With r²SCAN, we obtain for a Cu–B defect pair (Cuᵢ–B_Si) in alpha-quartz SiO₂ (total magnetic moment 1 μB for q = -1 and 0 μB for q = -2, metastable configuration at q = -2) (remark: one charge is never the lowest (negative U)) a mass-weighted atomic displacement between the relaxed -1 and -2 charge states of 2.57 amu^½ Å and a largest single-atom relaxation between charge states -1 and -2 of 0.25 angstrom.
With HSE, we obtain for a vacancy–As defect pair (Va_Si–As_Si) in 4H-SiC (P6₃mc) (hk configuration on the Si sublattice, M = 1 μB (q = -2) and 0 μB (q = -3), metastable geometry in the -2 charge state) a mass-weighted atomic displacement between the relaxed -2 and -3 charge states of 0.73 amu^½ Å and a largest single-atom relaxation between charge states -2 and -3 of 0.07 angstrom.